Calculated properties

compound; symmetry; case; theory; remark; result
RhAsTe; P2_13, #198; p-type transport; HSE06 with spin–orbit coupling; -; maximum S²σ/τ at 300 K for abs(S) ≥ 100 μV/K 23 ×10¹⁰ W/(m K² s)
Y2Ti2O7; C2/m; electrons; HSE06 with spin–orbit coupling; The electrons are so heavy that they may hop rather than move in bands, which the calculation assumes; "highest power factor normalised by the relaxation time at 300 K 14 ×10¹⁰ W/(m K² s); highest power factor normalised by the relaxation time at 600 K 14 ×10¹⁰ W/(m K² s); highest power factor normalised by the relaxation time at 900 K 12 ×10¹⁰ W/(m K² s)"
ZnBeSe2; Cm; holes; r2SCAN with spin–orbit coupling; -; "highest power factor normalised by the relaxation time at 300 K 6.9 ×10¹⁰ W/(m K² s); highest power factor normalised by the relaxation time at 600 K 24 ×10¹⁰ W/(m K² s); highest power factor normalised by the relaxation time at 900 K 45 ×10¹⁰ W/(m K² s)"
Ba4CaF10; I4/m, #87; p-type transport; HSE06 with spin–orbit coupling; The holes are so heavy that they may hop rather than move in bands, which the calculation assumes; "highest power factor normalised by the relaxation time at 300 K 7.6 ×10¹⁰ W/(m K² s); highest power factor normalised by the relaxation time at 600 K 6.6 ×10¹⁰ W/(m K² s); highest power factor normalised by the relaxation time at 900 K 6.0 ×10¹⁰ W/(m K² s)"
ZnInAlTeSe3; P1, #1; electron carriers; HSE06 with spin–orbit coupling; -; "maximum S²σ/τ at 300 K for abs(S) ≥ 100 μV/K 1.7 ×10¹⁰ W/(m K² s); maximum S²σ/τ at 600 K for abs(S) ≥ 100 μV/K 5.2 ×10¹⁰ W/(m K² s)"
orthorhombic LaInO3; Pnma, #62; p-type transport; r2SCAN with spin–orbit coupling; -; "highest power factor normalised by the relaxation time at 300 K 17 ×10¹⁰ W/(m K² s); highest power factor normalised by the relaxation time at 600 K 29 ×10¹⁰ W/(m K² s); highest power factor normalised by the relaxation time at 900 K 31 ×10¹⁰ W/(m K² s)"
La2O2Te; I4/mmm, #139; electron carriers; r2SCAN with spin–orbit coupling; -; "highest power factor normalised by the relaxation time at 300 K 23 ×10¹⁰ W/(m K² s); highest power factor normalised by the relaxation time at 600 K 44 ×10¹⁰ W/(m K² s); highest power factor normalised by the relaxation time at 900 K 54 ×10¹⁰ W/(m K² s)"
BaGa2Sb2O7; R32, #155; electron carriers; r2SCAN with spin–orbit coupling; -; "highest power factor normalised by the relaxation time at 300 K 14 ×10¹⁰ W/(m K² s); highest power factor normalised by the relaxation time at 600 K 27 ×10¹⁰ W/(m K² s); highest power factor normalised by the relaxation time at 900 K 35 ×10¹⁰ W/(m K² s)"